| formula | space group | case | theory | remark | result |
|---|---|---|---|---|---|
| β-Si3N4(0001) with 6.0 OH and 6.0 NH per nm², carrying the product of Ru(dmbd)(CO)3 → Ru(dmbd)(CO)2* + CO | - | reaction Ru(dmbd)(CO)2* + H2 → Ru(dmbd)(CO)2(H2) (which leaves the surface), 1.50 nm² cell, gas at 10 Pa | transition-state theory on rev-vdW-DF2//r²SCAN+rVV10 | not checked against measurements; the saddle may be that of another motion; the slab has a lower form | Arrhenius activation energy for reaction from the adsorbed state (250 °C) 0.45 eV; log10 of the rate constant from the adsorbed state in s⁻¹ at 250 °C 8.1; decadic logarithm of the reverse reaction rate constant, k in s⁻¹, at 250 °C 8.4; decadic logarithm of the reaction probability per incident molecule at 250 °C -4.8 |
| gas-phase reaction Ru(dmbd)(CO)2 + Si(OH)(NH2)3 → RuH(OSi(NH2)3)(dmbd)(CO)2 | - | second reactant: a molecular model of a silanol on nitride; surface modeled: silicon nitride; dmbd: 2,3-dimethylbutadiene | ωB97X-D3(BJ) | the new group bends back onto the metal, which a surface may not allow; the path may end in a higher isomer of the product | ΔrS(298 K, 1 bar) -207.0 J/(mol K); ZPE contribution to the enthalpy of reaction 4.8 kJ/mol |
| rupture of the Si–N linkage upon OH⁻ attack on Si(NH₂)F₂–NH₂ (a molecular model of silicon nitride) in aqueous media | - | 3 extra explicit H2O, [etchant] = 1 M, associative pathway | ωB97M-V/SMD//B3LYP-D4 | this method missed its lab check | G_rel of the product complex (25 °C, reference: infinitely separated reactants) -79.1 kJ/mol |
| amorphous gallium-zinc oxide (1:2 Ga:Zn) | - | Zn atom (neighbours O at 1.90, 1.92 and 1.93 Å; nearest metal Zn at 2.94 Å; 2.36 Å from the defect) at an O vacancy (charge +1; the missing O was bonded to 4 Zn; nearest metals Zn at 1.8 Å, Zn at 2.4 Å, Zn at 2.5 Å, Zn at 2.5 Å and Ga at 3.2 Å) | r2SCAN | not checked against measurements; a learned potential made the glass; the isotropic part lacks core polarization; this form is never the stable one in HSE06 | isotropic HFCC of ⁶⁷Zn 29.2 MHz; ⁶⁷Zn hyperfine coupling Axx (smallest-magnitude principal value) 23.0 MHz; ⁶⁷Zn hyperfine principal value (intermediate in magnitude) 25.8 MHz; zinc-67 principal hyperfine parameter A of largest magnitude 38.9 MHz |
| perovskite SrTiO3 with 3 Ba for Sr in 8 formula units | - | one quasi-random cell, stress-free, space group Cm, pseudocubic axes a ≤ b ≤ c | LDA | the same calculation in r2SCAN+rVV10 missed its lab check; the cell is polar, so this may be a frozen ferroelectric's response; omits the quantum motion that keeps real SrTiO3 non-polar | soft-mode wavenumber along a 72 1/cm; soft-mode frequency along the b axis 80 1/cm; frequency of the c-polarised soft phonon 80 1/cm; a-axis soft-mode contribution normalized to the a-axis ionic dielectric constant 0.25; fraction of the b-axis ionic permittivity due to the soft mode 0.44; soft-mode fraction of the ionic dielectric tensor component ε_ion,cc 0.44 |
| substitutional H on an O site in amorphous gallium zinc oxide (Ga/Zn = 2/1) | - | average of 12 sites, each surrounded by 2 Ga + 1 Zn | HSE06 | a learned potential made the glass; not checked against measurements; leaves out levels buried in the valence band; some of its traps are shallow in r2SCAN, and may ionise in a larger cell | filled Kohn-Sham defect level relative to the conduction band minimum, charge -1 -1.75 eV |
| amorphous InGaZnO_x (In/Ga/Zn molar ratio 4/1/1) | - | In atom (bonded to 4 O; to 5 O without the defect; 2.16 Å from the defect) at an O vacancy (charge +2; the missing O was bonded to 4 In; nearest metals In at 2.2 Å, In at 2.2 Å, In at 2.7 Å, In at 3.4 Å and In at 3.7 Å) | r2SCAN | such values missed their lab check, which had only other elements; a learned potential made the glass; includes a lasting rearrangement of the glass | QCC C_Q for In-115 189 MHz; electric-field-gradient (EFG) asymmetry η 0.79 |
| BPSG (Si₂₈B₆P₄O₇₅ model, Si:B:P = 14:3:2) | - | reaction P=O + H2O → P(OH)-OH of one molecule with one P=O bond, at one 1.45 Å bond picked as typical, with the attacked P bonded to O at 1.45, O at 1.57, O at 1.57 and O at 1.58 Å, and the double bond's O to P at 1.45 Å, the 2nd of 2 such | r²SCAN+rVV10 | this method missed its lab check on reaction energies; the glass is a bond-switching model | ΔEr with respect to the isolated gas molecule and the empty glass host (exothermic if < 0) -0.02 eV |
| neutral Ge atom interacting with a neutral Re atom in vacuum | - | lowest-energy state found, with respect to the isolated atoms | scalar-relativistic PBE0 | not checked against measurements | energy relative to the separated atoms at R = 0.8 Å 475.3 eV; energy relative to the separated atoms at R = 0.9 Å 288.8 eV |
| reaction SiCl₃CH₃* → CH₃* + SiCl₃* on Si-terminated PtSi(011) (axes b < a < c) | - | - | rev-vdW-DF2 | - | TS C···Si distance (bond cleavage) 2.17 angstrom; ν‡ (magnitude of the imaginary frequency, fixed slab) 486 1/cm; net adsorbate charge at the transition state from Bader analysis -0.26 e; ΔZPE‡ (forward) -0.06 eV |
| β-Ga₂O₃ | - | As_{O}, O site with CN = 3 (two neighbors are tetrahedral Ga), charge state +1, carrier scattering omitted, defect density 1E20/cm3, direction-averaged | PBEsol (partly with r²SCAN force constants) + T-matrix and Boltzmann transport | the same calculation in r2SCAN missed its lab check on dopants that give free carriers; the defect's scattering is probably a little low | kL (T = 200 K) 18.7 W/mK; kL (T = 400 K) 9.81 W/mK; kL (T = 600 K) 6.80 W/mK |
| α-quartz SiO2 | P3221 | interstitial H next to interstitial H, net spin 1 μB at charge -1 and 0 μB at charge -2 | HSE06 | one charge is never the lowest (negative U); the pair isn't bound at some charges; such values missed their lab check | E(q = -1, Req of q = -2) − E(q = -1, Req of q = -1) 2.38 eV; E(q = -2, Req of q = -1) − E(q = -2, Req of q = -2) 2.62 eV |